Calculated properties

Calculations on Li on Ga's site next to interstitial H in wurtzite GaN (P63mc) (charge +1, spin 1, about Cs symmetry, nucleus: Ga with 4 N at 1.93 to 1.95 Å, 1.95 Å from the atom with the most spin, mean of 2 alike, the higher in isotropic coupling's size of 2 such) with r²SCAN on HSE06 geometries (remark: the isotropic part lacks core polarization; in a test radical the isotropic part was over 25% off the all-electron value) yield a ⁶⁹Ga isotropic hyperfine coupling of -55.0 MHz and a ⁶⁹Ga anisotropic hyperfine parameter b (A∥ = a + 2b) of 1.21 MHz.
Calculations on the point defect Ir(Ga) in monoclinic Ga2O3 (charge +1, spin 1/2, on the Ga site with 6 O at a mean 2.00 Å, about Cs symmetry, nucleus: Ga with 4 O at 1.82 to 1.88 Å, 3.37 Å from the atom with the most spin, mean of 2 alike) with DD-PBE0 on HSE06 geometries (remark: the isotropic part lacks core polarization) yield a ⁶⁹Ga isotropic hyperfine coupling of -15.2 MHz and a ⁶⁹Ga anisotropic hyperfine parameter b (A∥ = a + 2b) of -0.46 MHz.
Calculations on the S(P)-S(P) complex in 3C-GaP (charge +1, spin 1/2, about C2v symmetry, nucleus: Ga with 2 P at 2.39 to 2.40 Å and 2 S at 2.53 Å, with the most spin) with PBEsol on HSE06 geometries (remark: this charge is never the stable one; the isotropic part lacks core polarization) yield a ⁶⁹Ga isotropic hyperfine coupling of 2665 MHz and a ⁶⁹Ga anisotropic hyperfine parameter b (A∥ = a + 2b) of 26.5 MHz.
With HSE, we obtain for the N(As)-S(As) complex in zincblende AsGa (charge 0, spin 1/2, about Cs symmetry, nucleus: Ga with 1 N at 2.08 Å, 2 As at 2.55 Å and 1 S at 2.72 Å, with the most spin) (remark: this charge is never the stable one; probably depends on the cell's size; the isotropic part lacks core polarization) a ⁶⁹Ga isotropic hyperfine coupling of 2560 MHz and a ⁶⁹Ga anisotropic hyperfine parameter b (A∥ = a + 2b) of 19.0 MHz.
Calculations on the Ga(Zr)-V(O) complex in m-O2Zr (charge +2, spin 1/2, on the O site with 3 Zr at a mean 2.09 Å, about C1 symmetry, nucleus: Ga with 5 O at 1.92 to 2.03 Å, part of the defect, 1.97 Å from the atom with the most spin) with HSE (remark: the isotropic part lacks core polarization) yield a ⁶⁹Ga isotropic hyperfine coupling of -80.7 MHz and a ⁶⁹Ga anisotropic hyperfine parameter b (A∥ = a + 2b) of 0.77 MHz.
With HSE, we obtain for Li on Zn's site next to Sn on Ga's site in InGaZnO4 (P2/m) (Ga and Zn ordered in rows, charge +1, spin 1/2, about C1 symmetry, nucleus: Ga with 5 O at 1.86 to 2.10 Å, 1.98 Å from the atom with the most spin) (remark: the isotropic part lacks core polarization) a ⁶⁹Ga isotropic hyperfine coupling of -64.4 MHz and a ⁶⁹Ga anisotropic hyperfine parameter b (A∥ = a + 2b) of -1.06 MHz.